Simulation summary

compound, symmetry, case, theory, remark, result
the gas-phase dissociative electron attachment e⁻ + BHMe → BMe + H⁻, -, -, r2SCAN-D4//ωB97X-D3(BJ), not checked against measurements, thermodynamic threshold (T = 0 K) 2.80 eV
Ca-substituted Ruddlesden-Popper Sr3Ti2O7 (4 Ca on Sr sites per 2 f.u.), -, "lowest arrangement found, stress-free, space group Cmc21", r2SCAN+rVV10, not checked against measurements, fractional contribution of oxygen to the valence band edge 0.96; relative contribution of Ti orbitals to the CB edge 0.93
Hf-substituted perovskite SrTiO3 (5 Hf on Ti sites per 8 formula units), -, "stress-free P1 structure, one SQS configuration", DFT-LDA, not checked against measurements, calculated energy band gap 2.64 eV
the reaction Co(Me-amd)2* → Co(Me-amd)* + Me-amd* on Al/Co-terminated CoAl(110), -, "Me-amd: N,N'-dimethylacetamidinate", rev-vdW-DF2, this method puts whole depositions too far uphill, ΔE_r (each adsorbed species calculated separately) -0.09 eV
wurtzite AlN with 25% Sc on the cation sublattice, -, "(0001) film, 0% biaxial strain, Al36Sc12N48 SQS cell, homogeneous polarization switching via the h-BN-like structure", DFT (PBEsol), -, switched charge density along c divided by two (P_s) 115.6 μC/cm²
polar orthorhombic zirconia, -, phosphorus interstitial defect, HSE06 hybrid DFT, the guest may have taken a host atom's site; this charge state isn't settled, "shortest P–Zr bond length, q = -3 2.40 Å"
wurtzite ZnO, P63mc, "Cu on Zn's site next to a vacancy of Zn, charge 0, spin 3/2, about C1 symmetry, nucleus: O with 1 Cu at 1.94 Å and 3 Zn at 1.94 to 2.01 Å, 1.94 Å from the atom with the most spin", r2SCAN on HSE06 geometries, another electronic state than HSE06's; sensitive to the k-mesh; in a test radical the isotropic part was over 25% off the all-electron value, a_iso(¹⁷O) -6.05 MHz; anisotropic part b of the ¹⁷O hyperfine interaction (A∥ = a_iso + 2b) 2.57 MHz
bcc Mo(110) / 4 atomic planes of bcc Ta(110) / CsCl-type NiAl(110) junction, -, "bottom-to-top order, 6:6:4 commensurate interface supercell (surface cells per layer), max. strain 2.4%, layer-to-layer twist of close-packed rows 0°, then 16°", r2SCAN meta-GGA, an idealized interface; a layer is distorted or partly rebuilt, interlayer separation d (lower Mo/Ta) 2.26 Å; Mo–Ta distance of closest approach between the Ta interlayer and the Mo beneath it 2.74 Å
NiSi2, Fm-3m, "randomly placed interstitial O atoms, 12.1 per 100 lattice sites", LDA on PBEsol geometries, many defects may have changed form on relaxing; not fully relaxed, density of states at the Fermi level 0.26 states/(eV atom)
gaseous TaCl4(OSiMe3), -, name: tetrachloro(trimethylsiloxo)tantalum, binary-encounter-Bethe (BEB) theory on Hartree-Fock orbitals with an ωB97M-V threshold, not checked against measurements; Hartree-Fock's electronic state may differ from DFT's, ionization rate constant K_iz for Maxwellian electrons at T_e = 2 eV 3.3e-16 m³/s; ionization rate constant K_iz for Maxwellian electrons at T_e = 3 eV 3.6e-15 m³/s; ionization rate constant K_iz for Maxwellian electrons at T_e = 5 eV 2.9e-14 m³/s; ionization rate constant K_iz for Maxwellian electrons at T_e = 10 eV 1.7e-13 m³/s
"e + RuCl2(CO) → Cl + RuCl(CO)+ + 2e (dissociative ionization, gas phase)", -, -, ωB97M-V//ωB97X-D3(BJ), not checked against measurements, thermodynamic threshold (T = 0 K) 11.85 eV
beta-silicon nitride, -, "substitutional titanium on the silicon site, N↑ − N↓ equivalent to 0 μB at q = 0 and 1 μB at q = -1", DD-r2SCAN, -, "ΔQ (0/-1) 1.02 amu^½ Å; max. atomic displacement, 0/-1 0.09 Å"
gaseous GeCl3(OiPr), -, name: trichloro(isopropoxy)germane, ωB97X-D3(BJ), -, zero-point energy correction 2.823 eV
polar orthorhombic hafnium oxide, Pca2_1, "hydrogen interstitial defect adjacent to a hydrogen interstitial defect, charge 0, C1 symmetry, local vibrational mode: the highest of 4, mainly a stretch of H-H", RPBE at r2SCAN's lattice, -, harmonic frequency ω 4132 cm^-1
Si0.5Ge0.5(100)-(2×1) with the dangling bond of each dimer atom saturated by one H, -, "Ge2H6 adsorbed, supercell area of 1.22 nm²", r2SCAN+rVV10, one random arrangement of the alloy, "Δμ_z of the cell on adsorption, with z along the outward normal and positive meaning positive end outward 0.00 e Å; ΔZPE for adsorption 0.02 eV; ΔS_ads (harmonic, 250 °C, 1 bar) -148 J/(mol K)"
rearranged form of amorphous SiO2 with F, -, "one impact of a neutral 5 eV Cl atom, incident along the normal, aimed at a point 0.1 Å from the highest Si atom, on a line that passes 0.89 Å from F 0.8 Å above the top and 0.10 Å from Si 0.4 Å below the top, slab at 0 K, at the moment of the greatest force on the projectile", RPBE on r2SCAN geometries, "not checked against measurements; one trajectory, not a mean; a learned potential made the glass", potential energy V (zero for the slab at rest with the projectile far away) 1.80 eV